Calculated properties

Compound, Symmetry, System, Method, Result
AlGaIn2N4, "P2_1, #4", under +1.5% shear between [100] and [010], PBEsol, ⟨dNN⟩ 1.963 Å; minimum distance from Al to its nearest neighbors 1.876 Å; first-shell Al bond distance (max.) 1.954 Å
CsCl-type AlRu, -, +2% equibiaxial strain in (001), revPBE, N(E) within ~0.2 eV of EF 0.802 states/eV per atom; Fermi velocity averaged over the Fermi surface 5.461 10⁵ m/s